DFT results

C2H2 on Ir(100) by rev-vdW-DF2 -> closest C(ads)–Ir(surf) contact 2.11 Å, d(C–H) in the adsorbate 1.10 Å, d(C–C) in the adsorbate 1.44 Å